DFT results

At the r²SCAN+rVV10 level, Ba<sub>2</sub>CuHgO<sub>4</sub> (P4/mmm, no. 123) shows a largest atomic moment of 0.48 μB, a magnetisation of 0.00 T and a lead of parallel spins over the best other order of -50 meV per magnetic atom.